Computed values

[RPBE-D3//r2SCAN+rVV10] HCl adsorbed on β-Si3N4(0001) with 6.0 Cl and 6.0 NH per nm², coverage 0.67 per nm², intact (remark: not checked against measurements): adsorption energy, negative when adsorption is favourable = -0.17 eV
[harmonic transition-state theory on r2SCAN+rVV10//rev-vdW-DF2] the reaction SiHOH* → OH* + SiH* on Si-terminated hexagonal MoSi2(10-11) (remark: the same calculation in rev-vdW-DF2 missed its lab check on barriers): log10 of the forward rate constant in s⁻¹ at 200 °C = 10.6, log10 of the forward rate constant in s⁻¹ at 300 °C = 11.0, log10 of the forward rate constant in s⁻¹ at 400 °C = 11.3, log10 kb (s⁻¹ per site, unit coverages) at 300 °C = 7.8
[r2SCAN meta-GGA] monoclinic HfO2, vacancy-H pair (V_O–H_i), charge -2, at a 4-fold site of O, C1 symmetry, atom: the defect's H, with 3 Hf and 3 O as neighbours: ωE (stiffest axis, all other atoms clamped) = 1496 cm⁻¹, ν̃_E (intermediate-stiffness axis, all other atoms fixed) = 1199 cm⁻¹, ν̃_E (softest axis, all other atoms fixed) = 801 cm⁻¹
[ωB97M-V//ωB97X-D3(BJ)] dissociation of IrCl2Br2 into IrCl2Br and Br in the gas phase (remark: not checked against measurements; a ground state's spin is unsure): bond dissociation energy at 0 K = 1.59 eV